DFT results

Task: estimate the AM05 result for Ag$_{3}$Pd$_{2}$Sn (space group No. 5) (remark: doubtful: it includes the strain energy of another functional's geometry).
Answer: energy of mixing from Pd5Sn and Ag5Sn in the R32 structure -10.94 meV/atom